DFT results

Calculations on a free-standing (011) slab of antipolar orthorhombic (Pbca) ZrO₂ with 8 cation layers (indexed on a 10.1 × 5.3 × 5.1 Å cell, bare) with one-shot HSE06 on r²SCAN+rVV10 orbitals and geometries (remark: this method missed its lab check; the k-mesh can miss a band edge) yield a mean bulk-based ionization potential (IP) of the top and bottom surfaces of 7.59 eV.
Calculations on a T-phase (P42/nmc) Hf₀.₅Zr₀.₅O₂ (110) film with 6 layers of metal ions and vacuum on both sides (indexed on a 3.6 × 3.6 × 5.2 Å cell, Hf and Zr in alternate planes, with 1 HCl taken up on each face per 26 Å² cell) with HSE06 on r²SCAN+rVV10 geometries (remark: not checked against measurements; it may have no barrier to the lower form; sensitive to the arrangement of H; only metastable; the k-mesh can miss a band edge) yield an ionisation energy I (mean of top and bottom faces) of 7.88 eV, an average electron affinity (EA) of the top and bottom surfaces of 2.70 eV and a theoretical energy gap (counting any surface states) of 5.18 eV.
Calculations on a free-standing (110) film of 8 cation layers cut from monoclinic (P21/c) HfO2 (with 3 HCl taken up on each face per 38 Å² cell) with r²SCAN+rVV10 (remark: the same calculation in HSE06 missed its lab check; some molecules are loosely bound and turn easily; sensitive to the arrangement of H; the k-mesh can miss a band edge) yield an ionization energy (IE) from the bulk VBM to the higher of the two faces' vacuum levels of 8.81 eV and an IE from the bulk valence band edge (lower-E_vac face) of 8.77 eV.